DFT results

Co grain-boundary diffusion in the Σ = 11 (113)[1-10] symmetric tilt GB of FCC Cu / r²SCAN (remark: this method missed its lab check) / E(substitutional Co) − E(most stable Co state there) 0.00 eV / E(Co_Cu + V_Cu pair) − E(most stable Co state there) 0.98 eV / relative stability of the Co interstitial/interstitialcy (energy above the lowest-energy Co state there) 2.01 eV